| Crystal | Space group | System | Functional | Remark | Result |
|---|---|---|---|---|---|
| diffusion of the Mo self-interstitial along the coincidence interface of tetragonal MoSi2(110) with bcc Ta(110) | - | domain matching at 3:7 surface unit cells, 24.7° twist, Ta carrying strains of 1.4% and -3.1% | DFT (PBEsol) | the same calculation in r2SCAN missed its lab check; an idealized interface; metastable, as the host can rebuild around the defect; the defect's lowest form includes an antisite, and might come apart; may depend on the cell's width | [-111] migration barrier 1.16 eV; in-plane diffusion barrier normal to [-111] 1.16 eV; migration barrier along the easiest direction, referenced to bulk -0.07 eV; migration barrier in the easiest direction minus the bulk's, plus the segregation energy -3.80 eV |
| WC | P-6m2 | Mo migration by the vacancy mechanism, on W's site, paired with a vacancy of W | PBEsol on r²SCAN geometries | not checked against measurements; activation energies built on it missed their lab check | barrier to migration parallel to the (001) plane 4.05 eV; upper limit on the migration energy for diffusion in all three dimensions 4.05 eV; E_saddle,max (solute hops) − E_min (solute–vacancy pair) 3.79 eV |
| 3C-SiC | F-43m, No. 216 | diffusion of interstitial indium, path: the lowest for long-range travel, charge +3 | HSE06 hybrid DFT | not checked against measurements | migration barrier 3.69 eV; migration volume (positive if pressure raises the barrier) 2.0 Å3; biaxial strain sensitivity of the activation energy for migration, (001) plane, tension positive, signed minimum over orientations -145 meV/%; highest slope of migration energy vs. tensile biaxial strain in the (001) plane among hop orientations 14 meV/%; minimum strain derivative of the migration barrier over orientations, uniaxial stress along [110] (tensile strain positive) -181 meV/%; maximum strain derivative of the migration barrier over orientations, uniaxial stress along [110] (tensile strain positive) 88 meV/% |
| NbN | P-6m2, No. 187 | vacancy-mediated migration of cobalt, substitutional on the Nb site, paired with V_Nb | PBEsol on r²SCAN geometries | not checked against measurements; activation energies built on it missed their lab check | barrier to migration parallel to the (001) plane 2.98 eV; upper limit on the migration energy for diffusion in all three dimensions 3.80 eV; E_saddle,max (solute hops) − E_min (solute–vacancy pair) 1.89 eV |
| AlTi2C | P63/mmc, No. 194 | vacancy-mediated migration of silver, substitutional on the Al site, paired with V_Al | PBEsol on r²SCAN geometries | not checked against measurements; activation energies built on it missed their lab check | barrier to migration parallel to the (001) plane 0.89 eV; E_saddle,max (solute hops) − E_min (solute–vacancy pair) 0.36 eV |
| face-centered cubic Rh | - | diffusion of interstitial nitrogen, path: the lowest for long-range travel | DFT (PBEsol) | - | migration barrier 1.41 eV |
| Al2Cu | I4/mcm, No. 140 | vacancy-mediated migration of tantalum, substitutional on the Al site, paired with V_Al | optB86b-vdW on r²SCAN geometries | not checked against measurements; activation energies built on it missed their lab check | barrier to migration parallel to the (110) plane 1.34 eV; upper limit on the migration energy for diffusion in all three dimensions 2.88 eV; E_saddle,max (solute hops) − E_min (solute–vacancy pair) 1.34 eV |
| HfAl3 | I4/mmm, No. 139 | Al–Hf vacancy pair, D0₂₂ phase | RPBE | the same calculation in r2SCAN missed its lab check on diffusion in compounds; a lower path may exist | Em along c 2.15 eV; activation enthalpy for diffusion parallel to c, ΔHf + ΔHm, at stoichiometry and 300 °C 5.59 eV |
| WN | Pm-3m | Ru migration by the interstitial mechanism | RPBE on r²SCAN geometries | not checked against measurements; a lower path may be missing | migration energy for three-dimensional diffusion 4.79 eV; solution energy at the highest saddle point, relative to bulk Ru 6.73 eV |
| wurtzite BeO | P63mc | C migration by the vacancy mechanism, path: the lowest for long-range travel within one plane, on O's site, paired with a vacancy of O, charge 0 | DFT (PBEsol) | not checked against measurements | migration barrier 2.90 eV |
| alpha-Al | - | diffusion of the Ta_Al-v_Al complex, path: the lowest for long-range travel | DFT (PBEsol) | - | migration barrier 2.14 eV |
| AlTi2N | P63/mmc, No. 194 | diffusion of interstitial ruthenium | r2SCAN meta-GGA | not checked against measurements | barrier to migration parallel to the (001) plane 0.46 eV; upper limit on the migration energy for diffusion in all three dimensions 7.37 eV; solution energy at the highest saddle point, relative to bulk Ru 1.95 eV |